Computed values

According to hybrid DFT (HSE06), CaLaPdAg in F-43m, cubic has a density of states within about 0.2 eV of the Fermi level of 0.551 states/eV per atom, a mean Fermi velocity of 5.804 10⁵ m/s, a shear modulus (Hill average) of 20.23 GPa, a Young's modulus (Hill average) of 53.95 GPa, an elastic constant C11 of 83.38 GPa and an elastic constant C12 of 39.31 GPa.

According to DFT (r2SCAN), PtCu in P4mm, tetragonal has a density of states within about 0.2 eV of the Fermi level of 0.784 states/eV per atom, a Drude plasma energy (mean over directions) of 6.499 eV, a Drude plasma energy (in the basal plane) of 7.115 eV, a Drude plasma energy (along c) of 5.048 eV, a resistivity times mean free path, ρλ (mean over directions) of 7.898 10⁻¹⁶ Ω m² and a resistivity times mean free path, ρλ (in the basal plane) of 6.518 10⁻¹⁶ Ω m².

At the DFT (PBEsol) level, Fe3Co4Ge in P4/mmm, tetragonal (under 8 GPa pressure) shows a density of states within about 0.2 eV of the Fermi level of 0.790 states/eV per atom, a spin polarisation near the Fermi level of -52.83 % and a largest spin moment on one atom of 2.755 μB.

According to DFT (r2SCAN), SrRhSn in P4/nmm, tetragonal (ε_[110] = +2%, uniaxial) has a density of states within about 0.2 eV of the Fermi level of 0.826 states/eV per atom, an energy relative to the unstrained cell of 1.653 meV/atom and a uniaxial stress, positive in tension of 0.823 GPa.

According to DFT (r2SCAN), Mn3Co4Sn in I4/mmm, tetragonal has a density of states within about 0.2 eV of the Fermi level of 0.695 states/eV per atom, a spin polarisation near the Fermi level of 64.96 % and a largest spin moment on one atom of 3.429 μB.

According to DFT (r2SCAN), ScZrRhCu in F-43m, cubic (under 6 GPa pressure) has a density of states within about 0.2 eV of the Fermi level of 0.669 states/eV per atom and a mean Fermi velocity of 4.322 10⁵ m/s.

According to DFT (PBEsol), LaIr2B2N in I4/mmm, tetragonal has a density of states within about 0.2 eV of the Fermi level of 0.192 states/eV per atom, a shear modulus (Hill average) of 99.06 GPa, a Young's modulus (Hill average) of 262.0 GPa, an elastic constant C11 of 352.8 GPa, an elastic constant C12 of 189.5 GPa and an elastic constant C13 of 191.7 GPa.

According to hybrid DFT (HSE06), SrPdCuGe2 in I-4m2, tetragonal has a density of states within about 0.2 eV of the Fermi level of 0.359 states/eV per atom, a shear modulus (Hill average) of 35.32 GPa, a Young's modulus (Hill average) of 92.53 GPa, an elastic constant C11 of 143.8 GPa, an elastic constant C12 of 30.56 GPa and an elastic constant C13 of 64.28 GPa.

According to WC, Cu3Ni3Sn2 in Fmmm, orthorhombic has a density of states within about 0.2 eV of the Fermi level of 0.572 states/eV per atom.

At the TM level, CeHCl2 in P63/mmc shows a density of states within about 0.2 eV of the Fermi level of 1.482 states/eV per atom, a spin polarisation near the Fermi level of 100 % and a largest spin moment on one atom of 0.967 μB.

At the hybrid DFT (HSE06) level, NbInGa in Cmcm, orthorhombic shows a density of states within about 0.2 eV of the Fermi level of 0.276 states/eV per atom.

According to BEEF-vdW, Hf6NiSb2 in P-62m, hexagonal (at the lattice parameters of Hf6NiGa2) has a density of states within about 0.2 eV of the Fermi level of 0.565 states/eV per atom.